compound; symmetry; functional; result
trigonal Tm₂O₂(CN₂); No. 164; the Bethe-Salpeter equation (on r2SCAN's bands); "Bethe-Salpeter binding energy Eb of the first singlet exciton 0.803 eV; oscillator strength of the first bright exciton along its strongest polarization direction 0.82 per nm³; total oscillator strength of the lowest bright exciton 0.27 per nm³; splitting between the lowest singlet and the first non-dark singlet 574 meV; first bright exciton energy above S1 574 meV"
orthorhombic Na₂SnS₂; No. 60; the Bethe-Salpeter equation (on r2SCAN's bands); "Bethe-Salpeter binding energy Eb of the first singlet exciton 0.391 eV; first bright exciton energy above S1 78 meV; splitting between the lowest singlet and the first non-dark singlet 0.000 meV; total oscillator strength of the lowest bright exciton 0.96 per nm³; oscillator strength of the first bright exciton along its strongest polarization direction 2.9 per nm³; ΔEST 453.0 meV"
hexagonal NdHBr₂; No. 194; the Bethe-Salpeter equation (on r2SCAN's bands); "Bethe-Salpeter binding energy Eb of the first singlet exciton 0.579 eV; ΔEST 168.7 meV; oscillator strength of the first bright exciton along its strongest polarization direction 9.3 per nm³; total oscillator strength of the lowest bright exciton 6.19 per nm³; splitting between the lowest singlet and the first non-dark singlet 16 meV; first bright exciton energy above S1 16 meV"
tetragonal RbIF₄; No. 140; the Bethe-Salpeter equation (on r2SCAN's bands); "Bethe-Salpeter binding energy Eb of the first singlet exciton 3.179 eV; ΔEST 867.2 meV; oscillator strength of the first bright exciton along its strongest polarization direction 1.1 per nm³; total oscillator strength of the lowest bright exciton 0.73 per nm³; splitting between the lowest singlet and the first non-dark singlet 2083 meV; first bright exciton energy above S1 2083 meV"